Task: estimate the PBEsol result for gadolinium-doped wurtzite GaN (8.33% of cation sites) ((0001) film at 0% biaxial strain, one quasi-random Ga44Gd4N48 cell, single domain) (remark: not checked against measurements).
Answer: elastic constant C$_{11}$ 302 GPa, elastic constant C$_{12}$ 127 GPa, elastic constant C$_{13}$ 103 GPa, elastic constant C$_{33}$ 316 GPa and elastic constant C$_{44}$ 80 GPa

Task: estimate the r2SCAN result for B segregant at the Σ11 (113)[1$\bar{1}$0] STGB in fcc Cu (most stable site, one solute atom per 0.85 nm²).
Answer: smallest B-Cu spacing around the B solute 2.01 Å, Bader partial charge of the B impurity atom -0.34 e and volume of the Voronoi polyhedron around the B solute 7.7 Å³

Q: What does LAK with a full core hole on r2SCAN geometries give for an O atom (of a hydroxyl; neighbours In at 2.15 Å (which has 5 O), In at 2.18 Å (6 O), In at 2.43 Å (7 O); H at 0.978 Å; 0.98 Å from the defect) at interstitial H (charge +1; as a hydroxyl; nearest metals In at 2.6 Å, In at 2.7 Å, In at 2.8 Å, Ga at 2.8 Å and Zn at 2.9 Å) in a-InGaZnO$_4$ (cooling rate 270 K/ps) (1 eV broadening, energy scale calibrated to ZnO's measured peak) (remark: such values missed their lab check; a learned potential made the glass; includes a lasting rearrangement of the glass)?
A: The O K-edge absorption threshold (taken at a cross-section of 0.25 Mb) is 533.56 eV, the center of mass of the O K-edge XAS spectrum between 528 and 548 eV is 539.24 eV, the O K-edge XAS peak position (1st of 2 peaks) is 536.5 eV and the hν at the 2nd of 2 O K-edge absorption maxima is 541.1 eV.

Q: What does HSE06 on r2SCAN+rVV10 geometries give for monoclinic (P21/c) HfO2 (clamped to the polar phase's (101) plane at 0% biaxial strain, in its own lowest orientation) (remark: not checked against measurements; the monoclinic phase is strongly distorted)?
A: The top of the occupied states relative to that of the polar orthorhombic Pca2_1 film, anion-aligned is -0.22 eV and the E$_{CBM}$ − E$_{CBM}$(polar Pca21 film), aligned at the anions is 0.04 eV.

Q: What does scalar-relativistic ωB97M-V give for the Sr + Zr system (two neutral atoms in free space) (lowest electronic state found, relative to the separate atoms) (remark: not checked against measurements)?
A: The E$_{int}$ at R = 0.7 Å is 755.6 eV, the E$_{int}$ at R = 0.8 Å is 479.6 eV, the E$_{int}$ at R = 0.9 Å is 312.1 eV, the E$_{int}$ at R = 1 Å is 205.6 eV, the E$_{int}$ at R = 1.1 Å is 137.3 eV and the E$_{int}$ at R = 1.2 Å is 92.05 eV.

Task: estimate the ωB97M-V//ωB97X-D3(BJ) result for the gas-phase dissociation SiHMe(OEt)2⁺ → SiHMe(OEt) + OEt⁺ (rearranged) (remark: not checked against measurements).
Answer: dissociation energy D_0 1.97 eV

Task: estimate the RPBE//rev-vdW-DF2 result for the reaction Ru(acac)3(g) + 12 O2(g) → Ru(s) + 15 CO2(g) + 21/2 H2(g) (acac: acetylacetonate) (remark: this method missed its lab check, putting depositions too far uphill).
Answer: reaction energy (electronic) -46.35 eV, ΔG$_{rxn}$ (200 °C, each gas at 1 bar) -55.26 eV, ΔG$_{rxn}$ (300 °C, each gas at 1 bar) -56.75 eV and ΔG$_{rxn}$ (400 °C, each gas at 1 bar) -58.27 eV

Q: What does r2SCAN give for H interstitial in amorphous In$_2$O$_3$ (180-atom sample no. 4) (remark: a learned potential made the glass; not checked against measurements)?
A: The average energy across every O site relative to the most stable form found, +1 charge state is 0.93 eV and the standard deviation of the energy over all O sites, charge +1 is 0.37 eV.

Q: What does HSE06 on r2SCAN geometries give for an O atom (bonded to 1 In and 2 Zn; 3.59 Å from the defect) at interstitial H (charge +1; as a hydroxyl; nearest metals Ga at 2.4 Å, Zn at 2.6 Å, In at 2.6 Å, Ga at 3.1 Å and Ga at 3.5 Å) in amorphous In-Ga-Zn oxide (In:Ga:Zn = 1:1:4) (remark: such values missed their lab check; a learned potential made the glass)?
A: The ¹⁷O quadrupole coupling C_Q (eQV_zz/h) is 4.72 MHz.

Q: What does transition-state theory on ωB97M-V//r2SCAN+rVV10 give for the reaction Ru(tmm)(CO)3 → Ru(tmm)(CO)2* + CO (Ru(tmm)(CO)3 = tricarbonyl(trimethylenemethane)ruthenium) at a full inhibitor layer of 2,2,6,6-tetramethyl-3,5-heptanedione (enol) (bound by Hthd + NH2* → C11H19O2* + NH3; 1.7 per nm²), less one molecule per cell, on amorphous Si3N4 with 4.3 NH2 and 4.3 NH per nm² (1.16 nm² cell, gas at 10 Pa) (remark: not checked against measurements; its edge-sharing tetrahedra may be unusually reactive; one patch of a glass that a learned potential made; the reference layer relaxed to a lower form; the slab has a lower form; with estimated vibrations)?
A: The lg(r$_{net}$ / s⁻¹) per site, competing pathways excluded, T = 150 °C is -10.7, the lg(r$_{net}$ / s⁻¹) per site, competing pathways excluded, T = 250 °C is -8.7 and the lg(r$_{net}$ / s⁻¹) per site, competing pathways excluded, T = 350 °C is -7.3.

Task: estimate the r2SCAN result for an ordered alloy with C on 1 of 8 Ga sites in GaAs (F-43m) (neutral Ga7CAs8 cell of symmetry F-43m, in tension along [111], other stresses relaxed) (remark: the structure may change to another form before the highest stress; run without spin, though a magnetic state lies lower at the highest stress).
Answer: lateral strain ε$_{lat}$ normal to the plane containing the load axis and [1$\bar{1}$0] at 22.5% longitudinal tensile strain -1.8 %

Q: What does PBE0-D3(BJ) give for the gas-phase reaction Se(NiPr2)2 → SeH(NiPr2) + iPrN=CMe2 (remark: not checked against measurements)?
A: The enthalpy of reaction at 298 K is 26.7 kJ/mol and the ΔS of reaction at T = 298 K and p = 1 bar is 210 J/(mol K).

Task: estimate the transition-state theory on r2SCAN+rVV10 result for the reaction O-[C3H9Si]* + Ru(acac)3 → O-Ru(acac)2* + [C3H9Si]acac (Ru(acac)3 = tris(acetylacetonato)ruthenium) at a full inhibitor layer of (dimethylamino)trimethylsilane (bound by SiMe3(NMe2) + H* → SiC3H9* + C2H7N; 0.7 per nm²) on methylated amorphous SiO$_2$ as a model for SiOCH, with 2.8 Si–CH$_3$ nm⁻² and 1.4 OH nm⁻² (1.45 nm² cell, gas at 10 Pa) (remark: not checked against measurements; a higher saddle may lie on the way; crowded by its periodic images; from a constrained structure, not a true saddle; one patch of a glass that a learned potential made; the slab may have a lower form; with estimated vibrations).
Answer: lg(r$_{net}$ / s⁻¹) per site, competing pathways excluded, T = 150 °C -25.4, lg(r$_{net}$ / s⁻¹) per site, competing pathways excluded, T = 250 °C -21.6 and lg(r$_{net}$ / s⁻¹) per site, competing pathways excluded, T = 350 °C -18.9

Task: estimate the rev-vdW-DF2 result for CH$_3$NH$_2$* on Al-terminated RuAl(100) (remark: this method missed its lab check; the program warned about an electronic state).
Answer: adsorption energy, with more negative values meaning stronger binding -1.12 eV and formation energy E$_f$ with respect to gaseous CH$_4$, NH$_3$ and H$_2$ -0.08 eV

Q: What does r2SCAN give for one excess Sb atom in hydrogenated a-SiN at 20 at.% H (charge -1, mean over cells' lowest sites) (remark: this method missed its lab check; the glass is a bond-switching model; the guest binds to a flaw of the glass in some cells)?
A: The nearest-neighbor distance of Sb is 1.90 Å.

Q: What does HISS give for substitutional beryllium (Be$_\text{Si}$) in c-silicon (net spin 1 μB at charge -1 and 0 μB at charge -2) (remark: from an extrapolated curve; such barriers missed their lab check, and real ones can be far lower)?
A: The classical activation energy for hole capture at charge -2, from the CC diagram is 0.43 eV.